The band of the antisymmetric N-H stretch of weakly hydrogen-bonded NH2 bonded to Si (one mode per cell) at the reacting site before the step N-H* + SiCl4 → N-SiCl3* + HCl on β-Si3N4(0001) with surface densities of 6.0 nm⁻² for NH2 and 6.0 nm⁻² for NH (1.5 nm² surface cell) was studied in r2SCAN+rVV10 (remark: such values missed their lab check in r2SCAN+rVV10), where its harmonic vibrational frequency equals 3601 cm⁻¹ and its harmonic band position after H → D exchange equals 2654 cm⁻¹.
A Tc-on-Ga substitution in wurtzite GaN (charge +1, spin 1/2, about Cs symmetry, nucleus: Tc with 4 N at 1.92 to 2.01 Å, part of the defect and with the most spin) was studied in HSE06 (remark: not checked against measurements), where its C_Q(⁹⁹Tc) equals -46.3 MHz and its EFG asymmetry parameter η equals 0.06.
Within PBEsol, the band of the scissor of CH2 bonded to C and Ru (one mode per cell) at the reacting site after the step Pt(MeCp)Me3 → C9H15Pt* + H* (Pt(MeCp)Me3 dissociates at a C-H bond of the ring's methyl) on Ru(0001) with a (2×2) O adlayer at quarter-monolayer coverage in hcp hollows (1.0 nm² surface cell) (remark: such values missed their lab check in r2SCAN+rVV10; the product may have lower forms) is found to have a harmonic vibrational frequency of 1306 cm⁻¹.
Within HSE06, the Si_Al–Hf_Al pair in α-Al2O3 (charge -1, spin 1/2, about C3 symmetry, nucleus: O with 4 Al at 1.86 to 1.98 Å, 3.0 Å from the atom with the most spin, mean of 3 alike) (remark: this charge is never the stable one) is found to have a principal component of A(¹⁷O) with the smallest absolute value of -30.3 MHz, an oxygen-17 hyperfine interaction tensor eigenvalue with the middle absolute value of -30.4 MHz, a ¹⁷O principal hyperfine coupling constant (largest in magnitude) of -40.8 MHz and a core contribution to the ¹⁷O Fermi contact term of 1.97 MHz.
Within harmonic transition-state theory on r2SCAN+rVV10//rev-vdW-DF2, the reaction Ir(C2H4)2(Cp)* → Ir(C2H4)(Cp)* + C2H4* on Ir(211) precovered with 5.5 H per nm² (supercell area of 1.82 nm²) (remark: the same calculation in rev-vdW-DF2 missed its lab check on clean surfaces' barriers; may be too fast, as any rise to the separated fragments isn't counted) is found to have a log10 of the reactive uptake coefficient at 300 °C, excluding site blocking by the layer of 0.0.
Within DD-RSH-CAM, a Br_Se center in antimonselite (Sb2Se3) (at the 4c position, 3 × Sb at ⟨d⟩ = 2.76 Å) is found to have a nearest-neighbour Br–Sb distance, charge state +1 of 2.90 Å, an off-centre displacement of the Br atom at charge +1 of 0.11 Å, a nearest-neighbour Br–Sb distance, charge state -1 of 2.86 Å and an off-centre displacement of the Br atom at charge -1 of 0.13 Å.
The etch step (*O)2SiF2 + HF(g) → (*O)SiF3 + *OH (HF breaking the Si-O back bond, with a neighbouring group of the surface as the proton's relay; once the site has reacted with 1 HF) on amorphous SiO2 surface with 1.4 free OH/nm² (at the Si atom initially bonded to two F (1.58, 1.58 Å) and two O (1.59, 1.60 Å), 1.60 Å bond cleaved, 1.45 nm² surface cell) was studied in transition-state theory on rev-vdW-DF2//r2SCAN+rVV10 (remark: r2SCAN+rVV10 missed its lab check on barriers; in some methods the barrier is that of a needless saddle; one patch of a glass that a learned potential made; one site of one small amorphous model; other bonds change too; the surface is metastable, as it has a lower form), where its log10 of the rate constant in s⁻¹ for reaction from the adsorbed state at 25 °C equals -7.9 and its log10 of the rate constant in s⁻¹ for reaction from the adsorbed state at 250 °C equals 1.0.
The Li_i–N_O pair in m-HfO2 (charge 0, on the O site with 4 Hf at 2.14 to 2.25 Å, atom: N with 1 Li at 2.09 Å, 4 Hf at 2.14 to 2.22 Å and 3 O at 2.61 to 2.68 Å, part of the defect) was studied in r2SCAN ΔSCF (remark: such values missed their lab check), where its N 1s core-level binding energy shift relative to substitutional N on the O site in charge state -1 equals 0.36 eV, its initial-state component of the N 1s XPS chemical shift, referenced to nitrogen substituting for oxygen in the -1 charge state equals 0.39 eV and its final-state contribution to the N 1s core-level shift relative to N on the O site in charge state -1 equals -0.03 eV.